At the DFT (PBEsol) level, the band of the Hf-O stretch of OH bonded to Hf (mixed with the bend of OH bonded to Hf; the lower in wavenumber of 2 such; one mode per cell) at the reacting site before the step Hf-O-H* + SiMe3(NMe2) → Hf-O-SiMe3* + HNMe2 (earlier: HfCl4 binds at O-H and loses Cl as HCl, then H2O replaces the grafted group's Cl with OH, releasing HCl (three times)) on OH-terminated α-cristobalite SiO<sub>2</sub>(101) with 4.9 single Si-OH groups per nm² (1.6 nm² cell) (remark: not checked against measurements; less sure, as it couples to atoms that were held) shows an out-of-plane IR intensity per cell of 0.7 km/mol.

According to r2SCAN+rVV10, the band of the rock of CH3 bonded to C (mixed with the C-C stretch of CH3 bonded to C; the 3rd highest in wavenumber of 3 such; 2 modes per cell) at the reacting site before the step O-H* + O-SiH2(NHtBu)* → (O)2SiH2* + tBuNH2 (earlier: SiH2(NHtBu)2 binds at O-H and loses NHtBu as tBuNH2) on amorphous InGaZnO<sub>4</sub> with 6.9 OH/nm² (1.2 nm² cell) (remark: not checked against measurements; one small patch, and a learned potential made the glass) has an out-of-plane IR intensity per cell of 0.2 km/mol.

At the rev-vdW-DF2 level, the band of the Si-H stretch of SiH3 bonded to Si (one mode per cell) at the reacting site after the step Si2H6(g) → SiH3* + SiH3* (at two bonded surface atoms (bare Si and bare Ge)) on H-terminated Si(110) (apart from the reaction site) (1.3 nm² cell) (remark: not checked against measurements; the product may have lower forms) shows an out-of-plane IR intensity per cell of 0.1 km/mol.

According to rev-vdW-DF2, the band of the bend of NH bonded to two Si (mixed with the rock of BH2 bonded to B and N; the 3rd highest in wavenumber of 3 such; one mode per cell) at the reacting site after the step N-H* + B2H6 → N-B2H5* + H2 on β-Si<sub>3</sub>N<sub>4</sub>(0001) surface terminated with 6.0 NH<sub>2</sub> and 6.0 NH per nm² (1.5 nm² cell) (remark: not checked against measurements; the product may have lower forms) has an out-of-plane IR intensity per cell of 4.3 km/mol.